First-principles data

Q: What does r²SCAN give for an In atom (bonded to 5 O; 3.21 Å from the defect) at interstitial H (charge -1; as H on metal; nearest metals Ga at 1.6 Å, In at 2.3 Å, Zn at 2.7 Å, Ga at 3.0 Å and Ga at 3.0 Å) in amorphous InGaZnO4 with a low mass density of 4.75 g cm⁻³ (remark: not checked against measurements; a learned potential made the glass; usually not the lowest form at this charge; includes a lasting rearrangement of the glass; without the cell's charged background, about 0.2 eV higher per unit of positive charge; with the core hole its sign may differ)?
A: The In 1s XPS binding energy shift (initial-state approximation) referenced to the mean of all In sites in the defect-free film is -0.14 eV and the ΔEB(In 1s, initial state) with respect to the same site in the defect-free cell is -0.12 eV.